Computed values

PET-OMat-S (machine-learned potential) predicts that Sc2Rh4SnGe [P4/nmm] (remark: without LO-TO splitting) has a maximum zone-center phonon frequency (no LO-TO splitting) of 291 cm-1.